Formula; Symmetry; Case; Method; Result
BaMoxZr1−xO3 (x = 0.5); P4/mmm, tetragonal; random solid solution; HSE; calculated VBM–CBM gap 1.30 eV
orthorhombic CrFeP; Pnma, orthorhombic; -; r²SCAN; "energy above the ground-state hull 0.0 meV/atom; cohesive energy Ec 4.36 eV per atom; mass per unit volume 6.71 g/cc"